Simulation summary

[PBE] ordered CuIn0.5Al0.5O2 [P-3m1]: volume = 12.2 Å³ per atom
[PBE] Sn4SiGeP8 [Pm]: volume = 26.3 Å³ per atom